We ran DFT-r2SCAN on Cs3SbF8 [P63mc] and found that its electron effective mass in the ab plane is 1.2 m₀ and its electron m* (∥ c) is 1.3 m₀.
When tetragonal CdSe₄Tl₂ [I4̄, tetragonal] is calculated with r2SCAN+rVV10, the electron effective mass in the ab plane is 0.076 m₀ and the electron m* (∥ c) is 0.12 m₀.
When Li5Nb6O18 [P1] is calculated with DFT-r2SCAN, the conduction-band effective mass at 4° from the a axis is 17 m₀ and the electron effective mass m_e* at 16° from c is 34 m₀.
When Tl2PbI2Br2 [I4/mmm] is calculated with r2SCAN+rVV10, the electron effective mass in the ab plane is 0.21 m₀.
When ZrNb3O6 [R-3] is calculated with DFT-r2SCAN, the electron effective mass in the ab plane is 4.2 m₀ and the electron m* (∥ c) is 4.5 m₀.
When Na2Zn3(SeO3)4·2H2O [C2/c] is calculated with r2SCAN+rVV10, the conduction-band effective mass at 2° from the a axis is 1.7 m₀, the effective mass of electrons along the crystallographic b axis is 3.9 m₀ and the electron m* at 2° relative to the a–b plane normal is 11 m₀.
We ran DFT-r2SCAN on orthorhombic InO₆Y₃ [Cmc2₁, orthorhombic] and found that its electron m* (∥ c) is 0.41 m₀, its effective mass of electrons along the crystallographic b axis is 0.55 m₀ and its conduction-band effective mass along a is 0.59 m₀.
We ran DFT-r2SCAN on triclinic Cu₃La₇O₁₆SrZn [P1, triclinic] and found that its conduction-band effective mass at 9° from the a axis is 0.71 m₀ and its electron effective mass at 9° from [011̄] is 0.78 m₀.
We ran r2SCAN+U+rVV10 on monoclinic CrCsF₆H₂ [C2/c, monoclinic] and found that its electron m* at 7° relative to the a–b plane normal is 9.4 m₀ and its effective mass of electrons along the crystallographic b axis is 36 m₀.
We ran DFT-r2SCAN on tetragonal C₆CuFeN₆Rb₂ [I4/mmm, tetragonal] and found that its electron effective mass in the ab plane is 2.8 m₀.
We ran r2SCAN+U on monoclinic Ce₂NaO₆Ta [P2₁/c, monoclinic] and found that its electron effective mass at 20° from the normal to the bc plane is 2.8 m₀, its effective mass of electrons along the crystallographic b axis is 3.0 m₀ and its effective electron mass m*_e (∥ [101̄]) is 26 m₀.
We ran DFT-r2SCAN on TlGaSiF6 [P3m1] and found that its electron effective mass in the ab plane is 2.4 m₀ and its electron m* (∥ c) is 1.3 m₀.
We ran r2SCAN+U on monoclinic FePO4 [P21/c] and found that its effective mass of electrons along the crystallographic b axis is 39 m₀ and its electron effective mass m_e* at 2° from c is 47 m₀.
When tetragonal Br₃IRb₂ [P4₂/nmc, tetragonal] is calculated with r2SCAN+rVV10, the electron effective mass in the ab plane is 41 m₀ and the electron m* (∥ c) is 0.17 m₀.
We ran DFT-r2SCAN on orthorhombic Ho₃O₇Re [C222₁, orthorhombic] and found that its conduction-band effective mass along a is 1.4 m₀ and its effective mass of electrons along the crystallographic b axis is 14 m₀.
We ran DFT-r2SCAN on monoclinic Ba₂CeLi₂S₅ [C2/m, monoclinic] and found that its effective mass of electrons along the crystallographic b axis is 8.0 m₀.